- Ba2 Mg1 O6 S1 [Fm$\bar{3}$m, #225], (110) facet, 11.0 Å film: r²SCAN surface energy γ 1.1 J m-2
- Al2 Ga2 N1 P3 [R3m, #160], (11$\bar{2}$0) facet, 9.2 Å film: LDA (remark: doubtful: it includes the strain energy of another functional's geometry) surface energy γ 0.6 J m-2
- Nb5Bi [Cmmm], (100) surface, 6.9 Å film: r²SCAN surface energy γ 1.9 J m-2
- Au1 Cu1 In1 [I4/mmm, #139], (001) facet, 20.4 Å film: r²SCAN surface energy γ 0.8 J m-2
- stannite Cu$_{2}$HgSiTe$_{4}$, (100) facet, 6.1 Å film: LDA (remark: doubtful: it includes the strain energy of another functional's geometry) surface energy γ 0.7 J m-2
- Sc2 Ti1 Zn6 [P6/mmm, #191], (10$\bar{1}$0) facet, 12.8 Å film: GGA-PBEsol surface energy γ 1.7 J m-2
- C1 Sb2 Ti6 [Fm$\bar{3}$m, #225], (111) facet, 9.6 Å film: GGA-PBEsol surface energy γ 1.5 J m-2
- Ir2PdSn4 [R-3m], (10-11) surface, 3.6 Å film: SevenNet-l3i5 (machine-learned potential) surface energy γ 0.6 J m-2
- Bi2 Ca1 Li2 Na2 [R$\bar{3}$m, #166], (11$\bar{2}$0) facet, 9.9 Å film: PET-OMat-S (machine-learned potential) surface energy γ 0.4 J m-2
- Cu1 In1 Ni2 [I4/mmm, #139], (100) facet, 5.8 Å film: r²SCAN surface energy γ 1.6 J m-2
- In2 Sr1 Y3 [Pmc2$_{1}$, #26], (110) facet, 4.7 Å film: BLYP (remark: doubtful: it includes the strain energy of another functional's geometry) surface energy γ 0.8 J m-2
- Au1 Cu2 Hf3 Zn3 [P$\bar{6}$2m, #189], (10$\bar{1}$0) facet, 6.0 Å film: optB88-vdW (remark: doubtful: it includes the strain energy of another functional's geometry) surface energy γ 2.5 J m-2
- Li1 Na1 Te2 Zn1 [P3m1, #156], (11$\bar{2}$0) facet, 6.6 Å film: HSE surface energy γ 0.3 J m-2
- B2 Co1 Ir1 Sr1 [I$\bar{4}$m2, #119], (100) facet, 5.6 Å film: GGA-PBEsol surface energy γ 2.2 J m-2
- YAu2In [P63/mmc], (10-10) surface, 12.2 Å film: r²SCAN surface energy γ 1.3 J m-2
- Fe1 Mn1 Si1 [P$\bar{6}$2m, #189], (10$\bar{1}$0) facet, 21.8 Å film: r²SCAN surface energy γ 2.3 J m-2